{"formula": "silicon", "case": "substitutional manganese atom, charge 0, spin 3/2, about C3v symmetry, nucleus: Si with 3 Si at 2.33 to 2.36 Å and 1 Mn at 2.48 Å, 2.48 Å from the atom with the most spin, mean of 3 alike", "xc": "hybrid DFT (HSE06)", "remark": "may be spin-contaminated; the isotropic part lacks core polarization", "²⁹Si principal hyperfine coupling constant (smallest in magnitude) [MHz]": 36.4, "²⁹Si hyperfine parameter A_2 (principal values ordered by magnitude) [MHz]": 36.7, "largest-magnitude principal value of the ²⁹Si hyperfine tensor [MHz]": 66.0}
{"formula": "β-silicon nitride", "case": "yttrium-on-silicon substitution, charge +1, spin 1, about Cs symmetry, nucleus: Si with 4 N at 1.73 to 1.75 Å, 3.32 Å from the atom with the most spin, mean of 2 alike", "xc": "hybrid DFT (HSE06)", "remark": "the isotropic part lacks core polarization", "²⁹Si principal hyperfine coupling constant (smallest in magnitude) [MHz]": 2.10, "²⁹Si hyperfine parameter A_2 (principal values ordered by magnitude) [MHz]": 3.34, "largest-magnitude principal value of the ²⁹Si hyperfine tensor [MHz]": 3.43}
{"formula": "4H-SiC", "sg": "P63mc", "case": "Cl on C's site next to interstitial O, 4H polytype, charge 0, spin 1/2, on the quasi-cubic site of C, about Cs symmetry, nucleus: Si with 4 C at 1.87 to 1.90 Å and 1 Si at 2.59 Å, 2.59 Å from the atom with the most spin, mean of 2 alike", "xc": "hybrid DFT (HSE06)", "remark": "rough, as it's sensitive to the k-mesh; the isotropic part lacks core polarization", "²⁹Si principal hyperfine coupling constant (smallest in magnitude) [MHz]": -18.6, "²⁹Si hyperfine parameter A_2 (principal values ordered by magnitude) [MHz]": -19.0, "largest-magnitude principal value of the ²⁹Si hyperfine tensor [MHz]": -23.7}
{"formula": "alpha-quartz silica", "case": "pair made of a carbon-on-silicon substitution and a carbon-on-silicon substitution, charge +1, spin 1/2, about C1 symmetry, nucleus: Si with 4 O at 1.61 Å, 4.11 Å from the atom with the most spin", "xc": "hybrid DFT (HSE06)", "remark": "the isotropic part lacks core polarization", "²⁹Si principal hyperfine coupling constant (smallest in magnitude) [MHz]": -1.41, "²⁹Si hyperfine parameter A_2 (principal values ordered by magnitude) [MHz]": -1.47, "largest-magnitude principal value of the ²⁹Si hyperfine tensor [MHz]": -2.82}